At the GW (G₀W₀@LDA) level, rhombohedral HfSrO₃ (space group R3m) shows a calculated Eg of 5.8 eV. Experimentally, HfSrO3 (cubic perovskite, Pm-3m) has a band gap of 6.1 eV.

At the RPBE+D3 level, tetragonal ordered Mg₀.₇₅Zn₀.₂₅O (space group P4/mmm) shows a relative total energy (R3̄m phase taken as zero) of 0.70 meV/atom.